{"formula": "amorphous In-Ga-Zn oxide (In:Ga:Zn = 3:1:1)", "case": "In atom (neighbours O at 2.12, 2.14, 2.18, 2.20, 2.28 and 2.32 Å; nearest metal Zn at 3.31 Å), defect-free, quenched sample 5", "xc": "HSE06 ΔSCF on r2SCAN geometries", "remark": "not checked against measurements; a learned potential made the glass", "core-level In 3d binding-energy shift (relative to its element's mean in the defect-free film) [eV]": -0.19}
{"formula": "amorphous-phase In2O3", "case": "In atom (neighbours O at 2.10, 2.11 and 2.19 Å; H at 1.87 and 1.91 Å; nearest metal In at 3.16 Å; 1.87 Å from the defect) at an O vacancy holding two H (charge 0; as two H on metals; the missing O was bonded to 4 In; nearest metals In at 2.1 Å, In at 2.2 Å, In at 2.4 Å, In at 2.9 Å and In at 3.9 Å)", "xc": "HSE06 ΔSCF on r2SCAN geometries", "remark": "not checked against measurements; a learned potential made the glass", "core-level In 3d binding-energy shift (relative to its element's mean in the defect-free film) [eV]": 0.26}
{"formula": "a-InGaO (In:Ga = 2:1)", "case": "In atom (with a share of the trapped electrons; neighbours O at 2.09, 2.13 and 2.23 Å; nearest metal In at 2.83 Å; 3.17 Å from the defect) at interstitial H (charge -1; as a hydroxyl; nearest metals In at 2.8 Å, In at 2.9 Å, Ga at 2.9 Å, In at 3.0 Å and In at 3.1 Å)", "xc": "r2SCAN ΔSCF", "remark": "not checked against measurements; a learned potential made the glass; metals trap two of the electrons, and in HSE06 such forms are almost never as stable as charge +1; includes a lasting rearrangement of the glass; without the cell's charged background, about 0.2 eV higher per unit of positive charge", "core-level In 3d binding-energy shift (relative to its element's mean in the defect-free film) [eV]": -0.47}
{"formula": "non-crystalline In–Ga–Zn oxide with [In]:[Ga]:[Zn] = 1:2:1", "case": "In atom (with a share of the trapped electrons; neighbours O at 2.08, 2.17, 2.29 and 2.38 Å; nearest metal Ga at 2.71 Å; 4.93 Å from the defect) at interstitial H (charge -1; as a hydroxyl; nearest metals Ga at 2.4 Å, Ga at 2.5 Å, In at 3.1 Å, Ga at 3.3 Å and Ga at 3.3 Å)", "xc": "HSE06 ΔSCF on r2SCAN geometries", "remark": "not checked against measurements; a learned potential made the glass; metals trap two of the electrons, and in HSE06 such forms are almost never as stable as charge +1; includes a lasting rearrangement of the glass; without the cell's charged background, about 0.2 eV higher per unit of positive charge", "core-level In 3d binding-energy shift (relative to its element's mean in the defect-free film) [eV]": -0.28}
{"formula": "non-crystalline In–Ga–Zn oxide with [In]:[Ga]:[Zn] = 3:2:1", "case": "In atom (with a share of the trapped electrons; neighbours O at 2.13, 2.20, 2.23, 2.23 and 2.42 Å; nearest metal Ga at 3.07 Å; 1.98 Å from the defect) at an O vacancy (charge 0; the missing O was bonded to 3 In and 1 Ga; nearest metals Ga at 1.6 Å, In at 2.0 Å, In at 2.6 Å, In at 2.6 Å and In at 3.6 Å)", "xc": "LAK ΔSCF on r2SCAN geometries", "remark": "not checked against measurements; a learned potential made the glass", "core-level In 3d binding-energy shift (relative to its element's mean in the defect-free film) [eV]": -0.23}
{"formula": "non-crystalline In–Ga–Zn oxide with [In]:[Ga]:[Zn] = 5:1:3", "case": "In atom (with a share of the trapped electrons; neighbours O at 2.08, 2.12, 2.17 and 2.59 Å; nearest metal In at 3.03 Å; 1.7 Å from the defect) at an O vacancy (charge 0; the missing O was bonded to 2 In, 1 Ga and 1 Zn; nearest metals In at 1.7 Å, In at 1.9 Å, Zn at 2.6 Å, Ga at 3.2 Å and Ga at 3.3 Å)", "xc": "r2SCAN ΔSCF", "remark": "not checked against measurements; a learned potential made the glass", "core-level In 3d binding-energy shift (relative to its element's mean in the defect-free film) [eV]": -0.26}
{"formula": "non-crystalline In–Ga–Zn oxide with [In]:[Ga]:[Zn] = 2:1:3", "case": "In atom (with a share of the trapped electrons; neighbours O at 2.05, 2.15, 2.39 and 2.60 Å; nearest metal Zn at 2.55 Å; 3.89 Å from the defect) at an O vacancy holding one H (charge -1; as H on metal; the missing O was bonded to 3 In and 1 Zn; nearest metals In at 2.0 Å, Zn at 2.4 Å, In at 2.4 Å, In at 2.5 Å and Zn at 2.9 Å)", "xc": "r2SCAN ΔSCF", "remark": "not checked against measurements; a learned potential made the glass; metals trap two of the electrons, and in HSE06 such forms are almost never as stable as charge +1; includes a lasting rearrangement of the glass; without the cell's charged background, about 0.2 eV higher per unit of positive charge", "core-level In 3d binding-energy shift (relative to its element's mean in the defect-free film) [eV]": -0.07}
{"formula": "amorphous In-Ga-Zn oxide (In:Ga:Zn = 2:1:1)", "case": "In atom (with a share of the trapped electrons; neighbours O at 2.13, 2.18, 2.23 and 2.28 Å; H at 2.10 Å; nearest metal In at 3.02 Å; 1.98 Å from the defect) at an O vacancy holding one H (charge -1; as H on metal; the missing O was bonded to 2 In and 1 Ga; nearest metals In at 2.0 Å, In at 2.1 Å, Ga at 2.1 Å, Zn at 2.7 Å and Zn at 3.2 Å)", "xc": "HSE06 ΔSCF on r2SCAN geometries", "remark": "not checked against measurements; a learned potential made the glass; it may ionize in a larger cell; metals trap two of the electrons, and in HSE06 such forms are almost never as stable as charge +1; without the cell's charged background, about 0.2 eV higher per unit of positive charge", "core-level In 3d binding-energy shift (relative to its element's mean in the defect-free film) [eV]": -0.38}